DFT results

DFT-LDA predicts that tetragonal K2ScH5 [P4/mmm, tetragonal] has an elastic constant C33 of 71.26 GPa, an elastic constant C44 of 8.37 GPa, a Poisson's ratio (Hill average) of 0.250, a longitudinal speed of sound in a polycrystal of 4.595 km/s, a transverse speed of sound in a polycrystal of 2.652 km/s and an elastic Debye temperature of 335.8 K.
HSE06 hybrid DFT gives trigonal KIrSe2 [P-3m1, trigonal] (lattice parameters set to KIrS2 values) an elastic constant C33 of 149.7 GPa, an elastic constant C44 of 53.53 GPa, a Poisson's ratio (Hill average) of 0.324, a longitudinal speed of sound in a polycrystal of 4.690 km/s, a transverse speed of sound in a polycrystal of 2.394 km/s and an elastic Debye temperature of 293.1 K.
r2SCAN meta-GGA predicts that tetragonal Bi3O4Cl [P4/mmm, tetragonal] has an elastic constant C33 of 85.87 GPa, an elastic constant C44 of 17.60 GPa, a Poisson's ratio (Hill average) of 0.302, a longitudinal speed of sound in a polycrystal of 3.667 km/s, a transverse speed of sound in a polycrystal of 1.952 km/s and an elastic Debye temperature of 250.0 K.
DFT-LDA gives rhombohedral CaLaPTe [R3m, rhombohedral] an elastic constant C33 of 90.54 GPa, an elastic constant C44 of 44.10 GPa, a Poisson's ratio (Hill average) of 0.246, a longitudinal speed of sound in a polycrystal of 4.649 km/s, a transverse speed of sound in a polycrystal of 2.699 km/s and an elastic Debye temperature of 292.5 K.
DFT (PBEsol) predicts that hexagonal Ti6Sn2As [P-62m, hexagonal] has an elastic constant C33 of 138.0 GPa, an elastic constant C44 of 73.05 GPa, a Poisson's ratio (Hill average) of 0.331, a longitudinal speed of sound in a polycrystal of 5.515 km/s, a transverse speed of sound in a polycrystal of 2.772 km/s and an elastic Debye temperature of 356.7 K.
vdW-DF3-opt2 gives tetragonal BaScSnF [P4/nmm, tetragonal] an elastic constant C33 of 42.82 GPa, an elastic constant C44 of 25.07 GPa, a Poisson's ratio (Hill average) of 0.280, a longitudinal speed of sound in a polycrystal of 3.722 km/s, a transverse speed of sound in a polycrystal of 2.058 km/s and an elastic Debye temperature of 227.5 K.
r2SCAN meta-GGA gives tetragonal TaNi6Sb [P4/mmm, tetragonal] an elastic constant C33 of 276.0 GPa, an elastic constant C44 of 84.41 GPa, a Poisson's ratio (Hill average) of 0.325, a longitudinal speed of sound in a polycrystal of 5.339 km/s, a transverse speed of sound in a polycrystal of 2.716 km/s and an elastic Debye temperature of 392.3 K.
DFT (PBEsol) predicts that Mg2Y2O5 [P63/mmc] (on the lattice of Mg2Sc2O5) has an elastic constant C33 of 294.0 GPa, an elastic constant C44 of 34.34 GPa, a Poisson's ratio (Hill average) of 0.417, a longitudinal speed of sound in a polycrystal of 7.585 km/s, a transverse speed of sound in a polycrystal of 2.857 km/s and an elastic Debye temperature of 419.8 K.
r2SCAN meta-GGA predicts that tetragonal Y2Pd2O5 [P42/m, tetragonal] (lattice parameters set to Y2Co2O5 values) has an elastic constant C33 of 431.2 GPa, an elastic constant C44 of 57.49 GPa, a Poisson's ratio (Hill average) of 0.354, a longitudinal speed of sound in a polycrystal of 6.626 km/s, a transverse speed of sound in a polycrystal of 3.147 km/s and an elastic Debye temperature of 467.5 K.
DFT (PBEsol) gives hexagonal Rb2NbVS4 [P-6m2, hexagonal] an elastic constant C33 of 179.1 GPa, an elastic constant C44 of 45.43 GPa, a Poisson's ratio (Hill average) of 0.231, a longitudinal speed of sound in a polycrystal of 5.484 km/s, a transverse speed of sound in a polycrystal of 3.244 km/s and an elastic Debye temperature of 395.9 K.
DFT (PBEsol) gives tetragonal Hf2NbGe2 [P4/mbm, tetragonal] an elastic constant C33 of 235.0 GPa, an elastic constant C44 of 119.7 GPa, a Poisson's ratio (Hill average) of 0.239, a longitudinal speed of sound in a polycrystal of 5.135 km/s, a transverse speed of sound in a polycrystal of 3.006 km/s and an elastic Debye temperature of 381.4 K.
HSE06 hybrid DFT gives RbMgSb [P4/nmm] an elastic constant C33 of 29.51 GPa, an elastic constant C44 of 10.54 GPa, a Poisson's ratio (Hill average) of 0.231, a longitudinal speed of sound in a polycrystal of 3.295 km/s, a transverse speed of sound in a polycrystal of 1.948 km/s and an elastic Debye temperature of 198.0 K.